Computed values

With HISS, we obtain for an O vacancy in amorphous In-Ga-Sn-Zn oxide (In:Ga:Sn:Zn = 2:1:1:2) (averaged over sites, EF = CBM, ½O2 reference) (remark: a learned potential made the glass; not checked against measurements) a formation energy of the defect in the +2 charge state of 3.87 eV.
With harmonic transition-state theory on rev-vdW-DF2, we obtain for the reaction IrO(EtCp)* → Ir(EtCp)* + O* on Ir(100) (remark: this method missed its lab check on barriers) a log10 of the site-normalized backward rate constant in s⁻¹ at unit coverages, 300 °C of 3.8.
Calculations on polar o-phase ZrO2 (Pca21, No. 29) with Se at an anion-site fraction of 1.56% (uniform P → −P switching, polar ↔ spacer layer conversion, unstressed Zr32O63Se cell) with HSE06 on r²SCAN+rVV10 geometries (remark: not checked against measurements) yield a ferroelectric switching barrier of 45.5 meV per formula unit.
Calculations on H2PO4⁻-induced splitting of Si(OSiH3)2(OH)-OH (SiO2 model cluster) at its Si–O bond under aqueous conditions (3 additional explicit water molecules, 1 M etchant, associative mechanism) with r²SCAN-D4/SMD//B3LYP-D4 (remark: this method missed its lab check) yield a free energy of the product complex with respect to the isolated reactants at 25 °C of 0.7 kJ mol⁻¹.
With hybrid DFT (HSE06), we obtain for phosphorus substituting for selenium in cubic ZnSe (μ_tot(q = +1) = 0 μB, μ_tot(q = 0) = 1 μB) (remark: one vibration describes it poorly; such values missed their lab check) an effective phonon energy ħΩ in charge state +1, along the +1/0 configuration coordinate of 23 meV, a Huang–Rhys S of the final charge state 0 after a vertical transition at the geometry of charge state +1 of 130 and an effective phonon energy ħΩ in charge state 0, along the +1/0 configuration coordinate of 20 meV.
Calculations on polar orthorhombic (Pca21) ZrO2 with Be on 3.12% of the cation sites and compensating vacancies on 1.56% of the O sites ((001) film at +2% biaxial strain, one quasi-random Zr31BeO63 cell, uniform polarization reversal with oxygen crossing the cation planes, through Pbcm) with HSE06 on r²SCAN+rVV10 geometries (remark: not checked against measurements) yield a ferroelectric switching barrier of 187.0 meV per formula unit.
Calculations on a Sb atom (in C6H18BiClSbSi2; bonded to 2 Si and Bi) of the adsorbed product of the step O-BiCl2* + Sb(SiMe3)3 → O-BiCl(Sb(SiMe3)2)* + SiMe3Cl (earlier: BiCl3 binds at O-H and loses Cl as HCl) on (101) surface of α-cristobalite SiO2 with a single-silanol density of 4.9 nm⁻² (adsorbate coverage of 0.61 per nm²) with r²SCAN ΔSCF on r²SCAN+rVV10 geometries (remark: its lab check passed, but had no case like this; its calibration, in a metal, may not carry over; the product may have lower forms; less sure, as electrons probably drifted into a level that the hole pulls down) yield a Sb 3d5/2 core-level binding energy (CLBE, from the surface's pre-adsorption vacuum level, aligned to one measured peak) of 533.15 eV.
With hybrid DFT (HSE06), we obtain for a pair made of yttrium substituting for hafnium and a silicon-on-hafnium antisite defect in hafnon (HfSiO4) (charge 0, spin 1/2, about Cs symmetry, nucleus: O with 1 Si at 1.61 Å and 2 Hf at 2.12 to 2.27 Å, 2.7 Å from the atom with the most spin, mean of 2 alike) (remark: a lower, rearranged state exists; the sign means little, as η is near 1) a ¹⁷O quadrupolar coupling constant CQ of 2.73 MHz and a quadrupole asymmetry parameter of 0.97.
With DD-r²SCAN, we obtain for manganese substituting for yttrium in bixbyite Y2O3 (Y site type: 6 × O at mean 2.28 Å, spin polarization 4 μB at q = +2 and 3 μB at q = +1) (remark: the same atoms are lower as another defect; the host also self-traps holes; from an extrapolated curve; such barriers missed their lab check, and real ones can be far lower) a classical activation energy for hole capture at charge +1, from the CC diagram of 0.03 eV and a Marcus barrier for hole capture in charge state +1 of 0.05 eV.
With ωB97X-D3(BJ), we obtain for the transition state of the gas-phase oxygen transfer Rh(MeCp) + N2O → RhO(MeCp) + N2 (on the triplet surface) a magnitude of the imaginary vibrational frequency of 613 cm-1, a r(Rh–N) for the extra bond linking the two reactants of 2.26 Å, a Mayer bond order of the extra rhodium–nitrogen bond connecting the two reactant fragments of 0.34, a total Hirshfeld charge of the reactant 1 fragment of 0.35 e and a fragment spin population of reactant 1 of 1.02.
With ωB97X-D3(BJ), we obtain for the reactant complex of Zr(N(CH3)2)4 + OH → Zr(CH3NCH2)(N(CH3)2)3 + H2O (gas-phase abstraction) (spin-1/2 state) a r(C–H) of the scissile bond of 1.10 Å, a C–H Mayer BO (bond cleaved in the reaction) of 0.95, an oxygen–hydrogen distance for the bond that the reaction forms of 2.41 Å and a MBO of the O–H bond that forms in the reaction of 0.00.
With harmonic transition-state theory on rev-vdW-DF2, we obtain for H2O(ads) → OH(ads) + H(ads) on RhSi(011) (MnP structure, b < a < c), Si termination, Si precoverage 12.6 nm⁻² (slab cell with a surface area of 1.58 nm²) (remark: this method missed its lab check on clean surfaces' barriers; the surface itself rearranges; the layer rearranges into a higher form than its reference, and a lower one may exist; the search may have missed a lower arrangement of the layer) a log10 of the forward rate constant in s⁻¹ at 200 °C of 12.4, a log10 of the forward rate constant in s⁻¹ at 300 °C of 12.4, a log10 of the forward rate constant in s⁻¹ at 400 °C of 12.5, a log10 of the site-normalized backward rate constant in s⁻¹ at unit coverages, 300 °C of 2.5 and a log10 of the fraction of gas-phase collisions with the surface that lead to reaction at 300 °C of -0.3.
With DFT (r2SCAN), we obtain for phosphorus substituting for magnesium in MgZn7Se8 (space group F-43m, #216) (ordered alloy) a QTAIM charge of the P atom with the defect in the +3 charge state of 0.52 e, a QTAIM charge of the P atom with the defect in the +2 charge state of 0.47 e, a QTAIM charge of the P atom with the defect in the +1 charge state of 0.47 e, a QTAIM charge of the P atom with the defect in the 0 charge state of 0.28 e and a QTAIM charge of the P atom with the defect in the -1 charge state of 0.06 e.
Calculations on the (110) Pt2Si surface (space group I4/mmm, #139) (16.7 Å slab model cleaved along a stepped path, 5.58 Å by 5.96 Å cell, Si atom 2.36 Å deeper than the atom nearest the vacuum) with DFT (r2SCAN) yield a partial charge from Bader analysis of 1.62 e and a minimum Si-Pt distance of 2.433 Å.
With r²SCAN ΔSCF on HSE06 geometries, we obtain for a Ge atom (bonded to 1 Si at 2.41 Å and 2 Ge at 2.45 to 2.52 Å; 2.1 Å from the defect's centre; 6.2 Å into the Si0.5Ge0.5 from the interface) at a Si vacancy (charge -1; spin moment 1 μB; 4.9 Å into the Si0.5Ge0.5 from the interface) in a stack of Si0.5Ge0.5 biaxially strained to match the underlying Si(001) substrate (remark: atoms' shifts narrowly missed their lab check; one small model of the interface; the mean of any spin-split line) a Ge 2p core-level shift relative to the same atom in the defect-free structure of -0.76 eV.
Calculations on a pair made of sulfur substituting for carbon and gallium substituting for silicon in 4H-SiC (4H host, defect with charge +1 and Cs point-group symmetry) with DFT (r2SCAN) yield a ⟨d(S–Si)⟩ over 3 Si neighbors of the defect S of 2.153 Å and a total spin magnetic moment of 0 μ_B.
Calculations on a pair made of yttrium substituting for aluminum and fluorine substituting for oxygen in corundum (Al2O3) (ground-state structure at each charge state q) with DFT (r2SCAN) (remark: not checked against measurements) yield a min eig(Pij), elastic dipole tensor, q = +1, EF − E_VBM = 0 (positive for expansion) of 19.5 eV, an intermediate principal value of the elastic dipole tensor (positive = expansive) for charge state +1, Fermi level at the VBM of 23.3 eV and a largest elastic dipole eigenvalue at charge +1, Fermi energy at the valence-band maximum (positive if the lattice expands) of 25.7 eV.
Calculations on a C atom (bonded to 2 H, C and Al) of intact adsorbed AlEt3 on bare cubic TaN(100), distorted (coverage 0.65 per nm²) with RPBE ΔSCF on r²SCAN+rVV10 geometries (remark: its lab check passed, but had no case like this; the thin slab distorts; the surface is metastable, as it has a lower form; the slab is probably too thin, so it may be 0.4 eV off; the hole is probably overscreened in this small cell) yield a C 1s core-level binding energy (CLBE, Fermi-level reference, aligned to one measured peak) of 284.57 eV.
Calculations on free-standing monolayer 1H-MoS2 with one Re_Mo substitutional defect and one adsorbed Sn atom with r²SCAN+rVV10 (remark: not checked against measurements; a trap on the path costs more to leave) yield an out-of-plane migration barrier through the layer from the landing site of 5.13 eV.
Calculations on a Zn atom (bonded to 4 O; 3.94 Å from the defect) at an O vacancy with one H 2.3 Å away (charge -1; as H on metal; the missing O was bonded to 2 In and 2 Zn; the metals nearest to the vacant site are Zn at 1.6 Å, In at 1.8 Å, Zn at 1.9 Å, In at 2.3 Å and Ga at 3.4 Å) in amorphous InGaZnO4 quenched at 270 K/ps with HSE06 on r²SCAN geometries (remark: such values missed their lab check; a learned potential made the glass; it may ionize in a larger cell; metals trap two of the electrons, and in HSE06 such forms are almost never as stable as charge +1; the sign means little, as η is near 1) yield a ⁶⁷Zn quadrupolar coupling constant C_Q of -10.0 MHz.
Calculations on the reaction Al* + 3 F* + Hdmae(g) → Al vacancy + AlF2(dmae)(g) + HF(g) (dmae = 2-dimethylaminoethoxide) at a top Al atom (originally bonded to 5 F) on α-AlF3(01-12) at the pentacoordinated surface site (1.92 nm² slab cell) with r²SCAN+rVV10 (remark: this method missed its lab check on which materials etch) yield an energy of the overall reaction per atom removed of 4.78 eV.
Calculations on gaseous AsH2Br (name: bromoarsine) with G0W0@ωB97X-D3(BJ)//ωB97X-D3(BJ) yield an ionisation energy of occupied level 1, counted from the highest, degenerate levels grouped of 10.0 eV, an ionisation energy of occupied level 2, counted from the highest, degenerate levels grouped of 10.7 eV, an ionisation energy of occupied level 3, counted from the highest, degenerate levels grouped of 11.7 eV, an ionisation energy of occupied level 4, counted from the highest, degenerate levels grouped of 13.1 eV and an ionisation energy of occupied level 5, counted from the highest, degenerate levels grouped of 13.8 eV.
With PBEsol on HSE06 geometries, we obtain for vanadium substituting for gallium in monoclinic Ga2O3 (charge +1, spin 1/2, on the Ga site with 6 O at a mean 2.00 Å, about Cs symmetry, nucleus: O with 1 V at 1.87 Å and 2 Ga at 1.89 Å, 1.87 Å from the atom with the most spin) an isotropic hyperfine interaction with the oxygen-17 nucleus of 4.54 MHz, a ¹⁷O dipolar hyperfine coupling T (A∥ = a_iso + 2T) of 2.13 MHz, a ¹⁷O quadrupolar coupling constant CQ of 4.38 MHz and a Voronoi spin population of the atom of -0.021 electrons.
With optB88-vdW//rev-vdW-DF2, we obtain for the bond-breaking step HCOOH* → COOH* + hydrogen adatom on molybdenum (321) with a preadsorbed N(CH3)2 density of 3.6 nm⁻² (slab cell with a surface area of 1.11 nm²) (remark: not checked against measurements) a reaction energy for separately adsorbed reactants and products of -0.79 eV.
Calculations on Pt grown on Pt(111) by thermal CpPtMe3/N2H4 ALD (doses: 10 Pa for 2 s then 100 Pa for 10 s, with 5 s purges) with a mean-field microkinetic model on rev-vdW-DF2 (worse than guessing on published processes) (remark: this model missed its lab check; the precursor already loosens a ligand as it lands; the model has no sink for the precursor's carbon, so any that stays limits growth; self-limited growth, with solid C favoured) yield a net growth per cycle (GPC) of Pt at 100 °C of 0.17 atoms/nm².
With LAK on r²SCAN geometries, we obtain for an O atom (bonded to 3 Ga; 3.15 Å from the defect) at an O vacancy with one H 2.1 Å away (charge -1; as H on metal; the missing O was bonded to 2 In and 1 Ga; the metals nearest to the vacant site are Ga at 1.6 Å, In at 2.0 Å, In at 2.2 Å, In at 3.7 Å and Ga at 3.7 Å) in amorphous InGaO_x (In/Ga = 1/1) (remark: such values missed their lab check; a learned potential made the glass; it may ionize in a larger cell; metals trap two of the electrons, and in HSE06 such forms are almost never as stable as charge +1) a ¹⁷O quadrupole coupling C_Q (eQV_zz/h) of 5.34 MHz.
Calculations on H interstitial near the interface between HfO2 and In-terminated InAs(001) (2.1 Å into the InAs from interface 1, the upper cation-terminated (001) face of InAs against HfO2, bonded to 1 As at charge +1, bonded to 1 In at charge -1) with hybrid DFT (HSE06) (remark: one site in one model; shallow levels aren't counted) yield a q (E_VBM ≤ EF ≤ E_CBM, InAs) of 1 e.
With r²SCAN+rVV10, we obtain for one hydrogen atom adsorbed on a 1T-phase ZrS2 monolayer (remark: may depend on the cell and k-mesh) a d_min(adatom–S) at the lowest-energy adsorption site of 1.34 Å, a Δz from the clean surface's topmost atom, at the most stable binding site of 1.27 Å, a Bader charge at the lowest-energy site of 0.07 e and an abs(μ_spin) on the adatom (Hirshfeld, lowest site) of 0.00 μ_B.
With HSE06 ΔSCF, we obtain for a Zn atom (bonded to 4 O at 1.88 to 2.22 Å; 2.3 Å from the defect's centre; 1.5 Å into the amorphous InGa3Zn2O8 from the interface) at interstitial H (charge +1; 0.9 Å into the amorphous InGa3Zn2O8 from the interface) in a stack of non-crystalline Al2O3 layer over a non-crystalline InGa3Zn2O8 underlayer (remark: atoms' shifts narrowly missed their lab check; one small model of the interface) a Zn 2p chemical shift from the average binding energy in the bulk-like region of the amorphous InGa3Zn2O8 in the absence of the defect of 1.08 eV.
With hybrid DFT (HSE06), we obtain for Pca21-phase HfO2 with magnesium on 3.12% of its cation sites, 1.56% of its O sites vacant to compensate and a further 1.56% vacant without compensation (cell and ions relaxed to zero stress, single Hf31MgO62 SQS cell) (remark: not checked against measurements) a calculated energy gap (counting any defect levels) of 2.7 eV.
Calculations on the aqueous conversion of [As(C3H2O4)(OH)2]⁻ (seesaw, singlet, ligand bound by 2 carboxyl O) to [As(C3H2O4)(OH)2]⁻ (trigonal pyramidal, singlet, ligand bound by 1 carboxyl O) (ligand, in any protonation state: malonate) with LC-ωPBE-D3(BJ)/SMD//B3LYP-D4 with no outer waters (remark: not checked against measurements) yield a standard Gibbs energy change at 25 °C of 6.4 kJ mol⁻¹.
With PBEsol ΔSCF on r²SCAN+rVV10 geometries, we obtain for an O atom (bonded to C, and to Si of the surface) of intact adsorbed acetic acid on clean β-Si3N4(10-10) slab (adsorbate coverage of 0.76 per nm²) (remark: not checked against measurements; at best metastable, as a reacted form is lower; a bond of the surface opens) an O 1s binding energy minus that of O bonded to C in gaseous AcOH of -1.25 eV.